hydroxylated monoclinic ZrO2(-111), with 4.5 bridging OH per nm², P atom (in ClP; bonded to Cl, and to 2 O of the surface) of reacted PCl3 (split into ClP (on O) and 2 × Cl (on Zr)), coverage 0.75 per nm² by HSE06 ΔSCF on r2SCAN+rVV10 geometries (remark: its lab check passed, but had no case like this; other products may be lower) => P 2p3/2 BE (vs. E_vac of the adsorbate-free surface, one-point calibration to experiment) 137.78 eV
α-cristobalite SiO2(101) with OSiMe3 and OH coverages of 2.4 and 2.4 nm⁻², P atom (in a molecule with no bond to the surface; bonded to 3 O and C) of intact adsorbed BuPO3H2, coverage 0.61 per nm² by HSE06 ΔSCF on r2SCAN+rVV10 geometries (remark: its lab check passed, but had no case like this; one of several forms of this termination) => P 2p3/2 BE (vs. E_vac of the adsorbate-free surface, one-point calibration to experiment) 138.34 eV
aminated (001) surface of monoclinic HfO2 with 3.8 bridging NH2 and 3.8 bridging OH groups per nm², P atom (bonded to 3 H, and to Hf of the surface) of intact adsorbed PH3, coverage 0.95 per nm² by r2SCAN ΔSCF on r2SCAN+rVV10 geometries (remark: its lab check passed, but had no case like this; the surface is metastable, as it has a lower form) => P 2p3/2 BE (vs. E_vac of the adsorbate-free surface, one-point calibration to experiment) 136.10 eV